Formula	Symmetry	Case	Theory	Remark	Result
(101)-oriented alpha-cristobalite SiO<sub>2</sub> with 4.9 Q3 Si-OH surface sites per nm²	-	gain peak (mostly the O-H stretch of OH bonded to Hf) in the infrared difference spectrum (after less before, reacting groups only, field normal to the surface, 20 cm-1 line width) of the step O-Hf(OMe)3* + H2O → O-Hf(OH)(OMe)2* + MeOH (earlier: Hf(OMe)4 monomer binds at O-H and loses OMe as MeOH), cell covering 1.6 square nanometres	r²SCAN+rVV10	not checked against measurements; the product may have lower forms	IR intensity increase ΔI per cell, as one line of the same peak height 14 km/mol
SiH<sub>3</sub>F on (010)-oriented NiSi with a mixed Ni/Si terminating layer (crystal axes chosen so that b < a < c)	-	-	detailed balance with unit sticking on optB88-vdW//rev-vdW-DF2	the same calculation in rev-vdW-DF2 missed its lab check on binding energies	log10 of the rate constant for desorption in s⁻¹ at 200 °C 8.6; log10 of the rate constant for desorption in s⁻¹ at 300 °C 9.9; log10 of the rate constant for desorption in s⁻¹ at 400 °C 10.9
Al(N(CH3)2)Br adsorbed on Al-terminated D023-ZrAl3(110)	-	-	optB88-vdW//rev-vdW-DF2	the same calculation in rev-vdW-DF2 missed its lab check	E<sub>f</sub> [Al(s)/HBr(g)/CH<sub>4</sub>(g)/NH<sub>3</sub>(g)/H<sub>2</sub>(g) references] -1.65 eV
bare Ir(111)	-	C atom (in C9H15Pt; bonded to 3 H and Pt; C-Pt 2.05 Å) of the adsorbed product of the step Pt(MeCp)Me3 → C9H15Pt* + H* (Pt(MeCp)Me3 dissociates at a C-H bond of the ring's methyl), coverage 0.98 per nm²	RPBE ΔSCF on r²SCAN+rVV10 geometries	not checked against measurements; the product may have lower forms; a charge-transfer final state, so the main line may lie higher	C 1s BE shift (adsorbate-free surface WF added, ref. C bonded to 3 H and Pt in MeCpPtMe3 gas) 0.20 eV
amorphous multicomponent oxide with In, Ga and Zn cations in a mole ratio of 1:4:1	-	Ga atom (bonded to 4 O; 3.45 Å from the defect) at an O vacancy (charge +2; the missing O was bonded to 2 Ga and 1 Zn; nearest metals Ga at 2.3 Å, Zn at 2.4 Å, Ga at 2.6 Å, Ga at 3.5 Å and Ga at 3.6 Å)	r²SCAN	not checked against measurements; a learned potential made the glass; without the cell's charged background, about 0.2 eV higher per unit of positive charge; with the core hole its sign may differ	initial-state contribution to the Ga 1s binding energy shift from the average over Ga atoms in the defect-free film 0.00 eV; initial-state Ga 1s core-level binding energy shift relative to the same atom in the defect-free structure 0.09 eV
fluorinated β-Ga<sub>2</sub>O<sub>3</sub> (010) surface with an F coverage of 11.6 nm⁻²	-	ligand transfer F* + SiBr4 → Br* + SiFBr3, which hands Br to a top Ga atom (originally bonded to 3 F and 2 O), simulation cell with a 1.37 nm² cross-section parallel to the surface	rev-vdW-DF2//r²SCAN+rVV10	not checked against measurements; the surface is metastable, as it has a lower form	energy of the lowest-energy bound state located relative to the separated reactants -1.62 eV; ΔE (most strongly bound state found → separated products) 0.55 eV
wurtzite GaN	P63mc	F on N's site next to Mn on Ga's site, in its lowest form at each charge	HSE	not checked against measurements	ΔV<sub>rel</sub> (q = -1, E<sub>F</sub> = E<sub>V</sub>) 8.6 Å^3; relaxation volume at charge -1, Fermi level at the bottom of the conduction band 2.5 Å^3; change in formation energy per unit tensile biaxial strain in the (001) plane for charge state -1 with the Fermi level at the valence band maximum -47 meV/%; dE_f/dε for uniaxial stress ∥ [100] (ε > 0 in tension, q = -1, E<sub>F</sub> = E<sub>VBM</sub>, min. over orientations) -33 meV/%; max ∂E<sub>form</sub>/∂ε for [100] uniaxial stress, tension positive, maximum taken over orientations, charge state q = -1, ε<sub>F</sub> = VBM 15 meV/%
Ru at the coincidence-site interface formed by Ir(111) and wurtzite-type AlN(000-1) with N termination	-	solute coverage 1 atom per 0.77 nm², 4:3 coincidence cell, 30° rotation, AlN strained 1% and 1%	r²SCAN	not checked against measurements; an idealized interface, with no sites tried inside the AlN; the fracture surfaces are metastable; includes a transfer of charge that parted faces wouldn't have	E<sub>seg</sub>,FS (solute, bulk Ir substitutional site to AlN fracture surface, negative if bound) 0.89 eV
orthorhombic Hf0.5Zr0.5O2(100) on amorphous SiO2	-	Zr atom (bonded to 6 O at 2.07 to 2.28 Å; 2.2 Å from the defect's centre; 4.0 Å into the orthorhombic Hf0.5Zr0.5O2 from the interface) at an O vacancy (charge +1; spin moment 1 μB; 4.5 Å into the orthorhombic Hf0.5Zr0.5O2 from the interface) in a stack	PBEsol ΔSCF on HSE06 geometries	atoms' shifts narrowly missed their lab check; one small model of the interface; the alloy is an ordered stand-in; the mean of any spin-split line; includes a move of the unpaired electrons, which photoemission may not show	defect-induced shift in the Zr 3d binding energy of the same atom -0.48 eV
SnF<sub>4</sub> (001) surface	-	top Sn atom (originally bonded to 6 F) carrying 2 CH3CN, simulation cell with a 1.65 nm² cross-section parallel to the surface	r²SCAN+rVV10	a state may be metastable	Bader charge of the Sn atom 2.85 e; total Bader charge of the ligands 0.30 e; outward atomic displacement of Sn 0.25 Å; minimum Sn-surface bond length 2.01 Å; number of bonds still linking the Sn atom to the surface 4
rutile TiO2	P42/mnm	Hg on Ti's site, net spin 1 μB at charge -1 and 0 μB at charge -2	r²SCAN	one charge is never the lowest (negative U); depends on the cell's size; this method missed its lab check	(-2/-1) defect level above the top of the valence band 0.29 eV; (-2/-1) defect level below the bottom of the conduction band 1.93 eV
MoSi<sub>2</sub>	I4/mmm	iridium on the molybdenum site	r²SCAN	-	partial charge on iridium from Bader analysis -1.29 e; Ir magnetic moment 0 μ_B; V<sub>rel</sub> -1.2 Å^3; nearest Ir–Si separation 2.65 Å; nearest Ir–Mo separation 3.17 Å